Simulation summary

[r2SCAN+rVV10] S6 Sb3 Sc1 in Pbam: average volume per atom = 23.5 Å³ per atom
[r2SCAN meta-GGA] Fe1 Hf5 Pd14 in P4/m (remark: with spin-orbit coupling): energy relative to competing phases = 51 meV atom⁻¹
[r2SCAN+rVV10] Cd1 Hg3 O4(101̄1) in R3̄m: surface energy = 0.63 J/m2
[r2SCAN meta-GGA] B49 C7 Tm3 in P1: average volume per atom = 7.6 Å³ per atom
[r2SCAN+U] Fe2 Ni1 O4 in Pmma: density = 5.26 g/cm^3, energy relative to competing phases = 80 meV atom⁻¹; vs expt.: Fe2 Ni1 O4 (Fd-3m): density 5.38 g/cm³ (theoretical (fully dense) density)
[r2SCAN+DMFT at 600 K with a fixed double counting, paramagnetic] Cr9 Te1 in P3̄m1, double counting: fixed, bands: r2scan, kelvin: 600: DMFT gap in the paramagnetic phase = 0.0 eV, correlation-induced mass enhancement calculated with DMFT = 1.35, electronic specific heat coefficient γ per formula unit from dynamical mean-field theory = 26.8 mJ/(mol K²), maximum persistent local moment μ_loc (one Cartesian component, paramagnetic DMFT) = 0.62 Bohr magnetons, largest equal-time local moment along one axis in DMFT = 2.23 Bohr magnetons
[r2SCAN+U] Co1 Mn1 O4 Zn2 in Pm: magnetic moment = 0.00 μB/atom
[r2SCAN meta-GGA] ScMg2Si2 in P-1: average volume per atom = 20.5 Å³ per atom